Task: estimate the MACE-MPA-0 (machine-learned potential) result for MgCuO2 in No. 6.
Answer: V/N 13 A^3/atom